Simulation summary

HSE06 gives Bi4Sn7Te13 in P-1 a calculated smallest direct band-gap energy E$_{g}$,dir of 0.40 eV.
HSE06 predicts that RhRuTe$_{2}$TmZr in R3m (remark: 4f levels left out) has a calculated smallest direct band-gap energy E$_{g}$,dir of 1.20 eV.
HSE06 predicts that BaSnTe$_{4}$Tl$_{2}$ in Ama2 has a calculated smallest direct band-gap energy E$_{g}$,dir of 1.28 eV and a calculated E$_{g}$ (with SOC) of 1.10 eV.
HSE06 predicts that Pd$_{2}$S$_{6}$Sn in P$\bar{3}$m1 has a calculated smallest direct band-gap energy E$_{g}$,dir of 1.53 eV.
HSE06 gives monoclinic calcium gallate a calculated smallest direct band-gap energy E$_{g}$,dir of 4.88 eV and a calculated E$_{g}$ (with SOC) of 4.88 eV.
HSE06 predicts that BaGaN$_{5}$P$_{2}$ in P2$_{1}$2$_{1}$2$_{1}$ has a calculated smallest direct band-gap energy E$_{g}$,dir of 4.98 eV.
r2SCANh gives Au$_{2}$MgO$_{4}$ in I4$_{1}$/a a calculated smallest direct band-gap energy E$_{g}$,dir of 2.72 eV, a calculated E$_{g}$ (with SOC) of 2.55 eV, a mass density of 9.73 g cm⁻³ and an energy relative to competing phases of 13 meV per atom.
HSE06 gives Mg2BN2Cl in R-3m a calculated smallest direct band-gap energy E$_{g}$,dir of 4.40 eV.
HSE06 gives tetragonal CsN3 in I4/mcm a calculated smallest direct band-gap energy E$_{g}$,dir of 5.49 eV.
HSE06 predicts that PbGeO3 in R-3 has a calculated smallest direct band-gap energy E$_{g}$,dir of 4.33 eV.
r2SCAN gives Ba$_{3}$ClGaS$_{4}$ in Pnma a calculated smallest direct band-gap energy E$_{g}$,dir of 3.63 eV.
HSE06 predicts that Y3O2NS in P63/mmc has a calculated smallest direct band-gap energy E$_{g}$,dir of 3.27 eV, a mass density of 4.89 g cm⁻³ and an energy relative to competing phases of 102 meV per atom.